Simulation summary

| formula | case | method | remark | √(C33^D/ρ) [km/s] |
|---|---|---|---|---|
| wurtzite-structure BeO with 41.7% of its cation sites occupied by Zn | zero external stress, random alloy modelled by one Be₂₈Zn₂₀O₄₈ SQS | r2SCAN+rVV10 | not checked against measurements | 8.62 |
| wurtzite-structure ZnO with 66.7% of its cation sites occupied by Mg | (0001) film, equibiaxial strain +2%, one SQS realization, cell contents Mg₃₂Zn₁₆O₄₈ | DFT (LDA) | not checked against measurements | 6.61 |
| magnesium- and silicon-codoped wurtzite GaN, with 16.7% and 16.7% of cation sites occupied, respectively | (0001) film, equibiaxial strain +2%, one SQS realization, cell contents Ga₃₂Mg₈Si₈N₄₈ | DFT (LDA) | not checked against measurements | 8.10 |
| wurtzite AlN with B on 8.33% of the cation sites | (0001) film at -2% biaxial strain, one quasi-random Al44B4N48 cell | DFT-PBEsol | not checked against measurements | 11.34 |
| wurtzite-structure AlN with 25% of its cation sites occupied by Sb | zero external stress, random alloy modelled by one Al₃₆Sb₁₂N₄₈ SQS | DFT (LDA) | - | 7.96 |
| wurtzite-structure AlN with 41.7% of its cation sites occupied by Er | zero external stress, random alloy modelled by one Al₂₈Er₂₀N₄₈ SQS | DFT (r2SCAN) | - | 6.16 |
| wurtzite-structure Al₀.₈₃Sc₀.₁₇N with 16.7% of its cation sites occupied by Ga | zero external stress, random alloy modelled by one Al₃₂Sc₈Ga₈N₄₈ SQS | hybrid DFT (HSE06) | - | 9.29 |
| sodium- and gallium-codoped wurtzite ZnO, with 16.7% and 16.7% of cation sites occupied, respectively | zero external stress, random alloy modelled by one Zn₃₂Na₈Ga₈O₄₈ SQS | DFT (LDA) | not checked against measurements; the gap is narrow, which makes responses unsure | 6.04 |
| wurtzite-structure ZnO with 33.3% of its cation sites occupied by Mg | (0001) film, equibiaxial strain +1%, one SQS realization, cell contents Zn₃₂Mg₁₆O₄₈ | DFT (r2SCAN) | not checked against measurements | 6.61 |
| wurtzite GaN with 8.33% Zn on the cation sublattice and 8.33% O on the anion sublattice | zero external stress, random alloy modelled by one Ga₄₄Zn₄N₄₄O₄ SQS | r2SCAN+rVV10 | not checked against measurements | 7.99 |
| calcium- and titanium-codoped wurtzite AlN, with 16.7% and 16.7% of cation sites occupied, respectively | (0001) film, equibiaxial strain +2%, one SQS realization, cell contents Al₃₂Ca₈Ti₈N₄₈ | DFT-PBEsol | not checked against measurements | 8.19 |
| magnesium- and vanadium-codoped wurtzite AlN, with 4.17% and 2.08% of cation sites occupied, respectively | zero external stress, random alloy modelled by one Al₄₅Mg₂VN₄₈ SQS | DFT (LDA) | - | 10.62 |
| wurtzite-structure GaN with 16.7% of its cation sites occupied by B | (0001) film, equibiaxial strain +2%, one SQS realization, cell contents Ga₄₀B₈N₄₈ | DFT (r2SCAN) | not checked against measurements | 8.44 |
| wurtzite AlN with Zn on 16.7% of the cation sites and Si on 16.7% of the cation sites | (0001) film at 0% biaxial strain, one quasi-random Al32Zn8Si8N48 cell | r2SCAN+rVV10 | not checked against measurements | 10.33 |
| wurtzite-phase ZnS | σij = 0 for all components | DFT (LDA) | not checked against measurements | 6.15 |
| zinc- and hafnium-codoped wurtzite AlN, with 16.7% and 16.7% of cation sites occupied, respectively | (0001) film, equibiaxial strain +2%, one SQS realization, cell contents Al₃₂Zn₈Hf₈N₄₈ | DFT (LDA) | not checked against measurements | 7.17 |
| wurtzite-structure ZnO with 4.17% of its cation sites occupied by Sr | zero external stress, random alloy modelled by one Zn₄₆Sr₂O₄₈ SQS | DFT (r2SCAN) | not checked against measurements | 6.29 |
| wurtzite-structure ZnO with 50% of its cation sites occupied by Mg | (0001) film, equibiaxial strain -2%, one SQS realization, cell contents Zn₂₄Mg₂₄O₄₈ | DFT (LDA) | not checked against measurements | 7.59 |
| wurtzite-structure AlN with 8.33% of its cation sites occupied by B | zero external stress, random alloy modelled by one Al₄₄B₄N₄₈ SQS | hybrid DFT (HSE06) | - | 11.25 |
| wurtzite-structure GaN with 33.3% of its cation sites occupied by La | (0001) film, equibiaxial strain +3%, one SQS realization, cell contents Ga₃₂La₁₆N₄₈ | DFT (r2SCAN) | not checked against measurements | 5.82 |
| wurtzite GaN with Li on 4.17% of the cation sites and Ti on 8.33% of the cation sites | stress-free, one quasi-random Ga42Ti4Li2N48 cell | r2SCAN+rVV10 | not checked against measurements | 7.90 |
| wurtzite-structure AlN with 25% of its cation sites occupied by Lu | zero external stress, random alloy modelled by one Al₃₆Lu₁₂N₄₈ SQS | DFT (r2SCAN) | - | 7.36 |
| wurtzite AlN co-doped with 12.5% Mg and 12.5% Zr on the cation sublattice, with the dopants restricted to every other basal plane | unstrained Al₃₆Mg₆Zr₆N₄₈ supercell | DFT-PBEsol | - | 9.08 |
| layer-ordered wurtzite AlN with In on 25% of cation sites, all in every second (0001) cation layer | unstrained Al₃₆In₁₂N₄₈ supercell | DFT (r2SCAN) | - | 9.09 |
| wurtzite GaN with Mg on 16.7% of the cation sites and Zr on 16.7% of the cation sites | stress-free, one quasi-random Ga32Mg8Zr8N48 cell | DFT (LDA) | not checked against measurements | 6.99 |
| wurtzite-structure GaN with 4.17% of its cation sites occupied by Dy | zero external stress, random alloy modelled by one Ga₄₆Dy₂N₄₈ SQS | r2SCAN+rVV10 | not checked against measurements | 7.74 |
| wurtzite GaN with B on 8.33% of the cation sites | (0001) film at -1% biaxial strain, one quasi-random Ga44B4N48 cell | r2SCAN+rVV10 | not checked against measurements | 8.41 |
| lithium- and aluminum-codoped wurtzite ZnO, with 8.33% and 8.33% of cation sites occupied, respectively | zero external stress, random alloy modelled by one Zn₄₀Li₄Al₄O₄₈ SQS | DFT-PBEsol | not checked against measurements | 6.19 |
| strontium- and silicon-codoped wurtzite AlN, with 8.33% and 8.33% of cation sites occupied, respectively | zero external stress, random alloy modelled by one Al₄₀Sr₄Si₄N₄₈ SQS | r2SCAN+rVV10 | - | 10.07 |
| calcium- and silicon-codoped wurtzite AlN, with 8.33% and 8.33% of cation sites occupied, respectively | (0001) film, equibiaxial strain +2%, one SQS realization, cell contents Al₄₀Ca₄Si₄N₄₈ | DFT (LDA) | not checked against measurements | 9.89 |
| wurtzite-structure ZnO with 25% of its cation sites occupied by Be | (0001) film, equibiaxial strain +1%, one SQS realization, cell contents Zn₃₆Be₁₂O₄₈ | r2SCAN+rVV10 | not checked against measurements | 6.90 |
| wurtzite Al0.75Sc0.25N with In on 2.08% of the cation sites | stress-free, one quasi-random Al35Sc12InN48 cell | DFT (LDA) | - | 8.99 |